- AgAlGeSeS3 in P1: r2SCAN meta-GGA formation energy -0.67 eV per atom
- Sn3S2Te4 in P3m1: rVV10 formation energy -0.16 eV per atom